Simulation summary

Calculations on the triclinic AlCu2InS3Se(1-10) surface (P1) with r2SCAN+rVV10 yield a surface energy of 0.67 J/m2.

Calculations on the tetragonal GaSn9(310) surface (I-4) with r²SCAN yield a surface energy of 0.67 J/m2.

Calculations on the (101) facet of tetragonal silver gallium telluride (AgGaTe2) (I-42d) with r2SCAN+rVV10 yield a surface energy of 0.44 J/m2.

Calculations on the triclinic Mg5Sb12Sn6Zn(31-2) surface (P1) with r²SCAN yield a surface energy of 0.51 J/m2.

With DFT-LDA, we obtain for the trigonal ErHg3Mg2(10-10) surface (P-3m1) a surface energy of 1.03 J/m2.

With r²SCAN, we obtain for the cubic CGaTa4Zn(110) surface (F-43m) a surface energy of 2.61 J/m2.

With r²SCAN, we obtain for the tetragonal BPSi2(114) surface (I-42d) (remark: may be polar) a surface energy of 1.76 J/m2.

Calculations on the (101) surface of Sr4AgHgSnSb (P4/mmm) with r²SCAN yield a surface energy of 0.53 J/m2.

Calculations on the orthorhombic GaHoSc(102) surface (Pnma) with r²SCAN yield a surface energy of 1.30 J/m2.

With r2SCAN+rVV10, we obtain for the orthorhombic S4SrTiTl2(021) surface (P21212) a surface energy of 0.42 J/m2.

Calculations on the (021) surface of PaPo2Te3 (Cmcm) with r2SCAN+rVV10 yield a surface energy of 0.20 J/m2.

Calculations on the triclinic Cs2Rb2S3Te3(100) surface (P1) with r2SCAN+rVV10 yield a surface energy of 0.26 J/m2.

With r2SCAN+rVV10, we obtain for the (101) surface of InGaS2 (Pnma) a surface energy of 0.57 J/m2.

With r²SCAN, we obtain for the triclinic MoO6Pb3(10-1) surface (P-1) a surface energy of 0.29 J/m2.

Calculations on the orthorhombic beryllium silicon nitride(320) surface (Pna21) with r2SCAN+rVV10 (remark: may be polar) yield a surface energy of 3.05 J/m2.

Calculations on the (001) surface of Ca4MgS5 (Immm) with r²SCAN yield a surface energy of 0.47 J/m2.

Calculations on the (10-13) surface of LuHfB4 (P6/mmm) with r²SCAN yield a surface energy of 2.96 J/m2.

With r²SCAN, we obtain for the cubic Si3Y4(211) surface (I-43d) a surface energy of 1.34 J/m2.

Calculations on the tetragonal Pd2Sb2SrTi(001) surface (I-42d) with r²SCAN (remark: may be polar) yield a surface energy of 0.96 J/m2.

With GGA-PBEsol, we obtain for the cubic Ca2GaIn(111) surface (Fm-3m) (remark: perhaps lowered by a distortion) a surface energy of 0.81 J/m2.

Calculations on the orthorhombic InLi3Sn2(010) surface (Cmcm) with r2SCAN+rVV10 yield a surface energy of 0.49 J/m2.

Calculations on the (121) surface of (BF3)(PF3) (P212121) with r2SCAN+rVV10 yield a surface energy of 0.09 J/m2.

With r²SCAN, we obtain for the monoclinic O5Sc6(131) surface (C2/m) a surface energy of 1.07 J/m2.

With r²SCAN, we obtain for the tetragonal Mo3Ta(102) surface (P4/mmm) a surface energy of 3.04 J/m2.

Calculations on the rhombohedral AlHfMg3N8Ti3(01-12) surface (R-3m) with GGA-PBEsol yield a surface energy of 1.28 J/m2.

Calculations on the (110) surface of chalcopyrite BeCN2 (I-42d) with r²SCAN yield a surface energy of 1.82 J/m2.

With r²SCAN, we obtain for the trigonal Ag2CaS2(01-12) surface (P-3m1) a surface energy of 0.50 J/m2.

Calculations on the tetragonal Al2GeSb4Zn(110) surface (I-42m) with r²SCAN yield a surface energy of 0.62 J/m2.

With r²SCAN, we obtain for the (101) surface of BaCaSi (Pnma) a surface energy of 0.58 J/m2.

With r²SCAN, we obtain for the orthorhombic B5Ir3Mo2(051) surface (Imm2) a surface energy of 3.05 J/m2.

With r²SCAN, we obtain for the hexagonal N6Ta4Ti(10-12) surface (P6322) a surface energy of 2.30 J/m2.

With r²SCAN, we obtain for the (010) surface of CsSnBi (Cmc21) a surface energy of 0.21 J/m2.